crystal  space group  theory  remark  enthalpy of formation [eV/atom]
Sc2GaN3  P-6m2  PBEsol  -  -1.34
Cd3ZnTe2Se2  Pm, No. 6  r2SCAN  doubtful: it includes the strain energy of another functional's geometry  -0.65
Mg2Zn3O5  R3m, No. 160  PBE  -  -1.91
AlB3P4  Imm2, No. 44  LDA  doubtful: it includes the strain energy of another functional's geometry  0.27
PbHgS2  P3m1, No. 156  r2SCAN+D3(BJ)  doubtful  -0.27
Ga3Ni2  P-3m1, No. 164  r2SCAN  doubtful: it includes the strain energy of another functional's geometry  -0.43
PbSi3C3Sn  P3m1, No. 156  SCAN  doubtful: it includes the strain energy of another functional's geometry  -0.04
CrHfC2  R-3m  SevenNet-0 (machine-learned potential)  -  -0.41
Ni2Ag3Cu2Ga  Pmmm  PBE  -  0.04
InGa4As3Sb2  Cm, No. 8  PBEsol  -  -0.20
Co2NiGe6  P-3m1, No. 164  PET-OMat-S (machine-learned potential)  -  -0.16
Fe2Pt3Ni3  C2/m, No. 12  MACE-MPA-0 (machine-learned potential)  -  -0.10